DFT results

AlGaIn2N6Sc2 [#8], 2/2 superlattice | DFT-PBE | average volume per atom: 13.8 Å³/atom
CoHfPZr [#6], 1/1 superlattice | DFT-PBEsol | density of states N(E) averaged over approximately EF ± 0.4 eV: 0.790 states/eV per atom
HfKLaO6Ti [#6], 1/1 superlattice | optB88-vdW | average volume per atom: 13.1 Å³/atom
ILuPTl, nanosheet | DFT-r2SCAN (remark: doubtful) | EA: 2.99 eV
PtSSe, sheet, two layers, turned 180°, Se over Se | DFT-HSE06 (remark: doubtful) | EA: 5.07 eV
2H-copper indium oxide | GW (G₀W₀@PBEsol) | computed band-gap energy: 1.26 eV
Al2GeI2, nanosheet, bilayer, 0° twist, I atop Ge | r²SCAN+D3(BJ) | workfunction: 4.49 eV
wurtzite gallium(III) antimonide | PET-OMat-S (machine-learned potential) | heat of formation: -0.14 eV per atom; vs measured: GaSb (cubic, F-43m): formation enthalpy = -42 kJ/mol, or -0.218 eV/atom
Pb3CdS4 [R-3m] | PET-OMat-S (machine-learned potential) | compression modulus: 56 GPa
Fe2NiPd [#123] | DFT (LDA) | magnetic moment per atom: 1.60 Bohr magnetons per atom
monoclinic HO2Y | DFT-r2SCAN | computed band-gap energy: 4.73 eV
AgCuInNi [#123], 1/1 superlattice | DFT-PBE | theoretical density: 9.296 g/cm³ | avg. NN distance rNN: 2.717 angstrom | length of lattice vector a: 4.107 angstrom | unit-cell edge length c: 7.306 angstrom | average bond length from Cu to its 12 closest atoms: 2.823 angstrom | average bond length from Ni to its 12 closest atoms: 2.778 angstrom
A15 Nb3Ge [Pm-3n] | DFT-PBE | computed band-gap energy: 0.00 eV; vs measured: band gap = 0 eV (A15, a metal, no gap)
magnesium diiodide (MgI2), nanosheet, bilayer, 0° twist, I atop I | PBE+D3(BJ) | interlayer binding energy of the bilayer: 0.140 J m⁻²
CdMg2P2 [#115] | DFT-PBE | density of states N(E) averaged over approximately EF ± 0.4 eV: 0.100 states/eV per atom
MoS2Se2W [#187], 4/4 superlattice | PET-OMat-S+D3(BJ) (machine-learned potential) | heat of formation: -0.79 eV per atom
AgAsK2 [#63] | DFT-PBE | heat of formation: -0.41 eV per atom
Ga2TeSe, sheet, two layers, turned 180°, Te over a hollow | DFT (LDA) (remark: doubtful) | EA: 4.69 eV
Co2Pt2CuNi [Pmn21], 2 + 2 superlattice | DFT-PBEsol | computed band-gap energy: 0.00 eV
molybdenum(IV) telluride (MoTe2), nanosheet, 2L, θ = 180°, Te atop Mo | rev-vdW-DF2 | interlayer binding energy of the bilayer: 0.359 J m⁻²
PtSTe [#156] | DFT (LDA) (remark: doubtful: it includes the strain energy of another functional's geometry) | heat of formation: -0.45 eV per atom
GaInSSe, nanosheet, double layer, 180° relative rotation, Se facing a hollow of the other layer | PBE+D3(BJ) (remark: doubtful) | ionization energy: 5.83 eV
AsBaIPb [#25] | DFT-PBE | heat of formation: -0.73 eV per atom
gallium(II) telluride (GaTe), nanosheet, double layer, 180° relative rotation, Te facing a hollow of the other layer | PBE+D3 | EA: 3.96 eV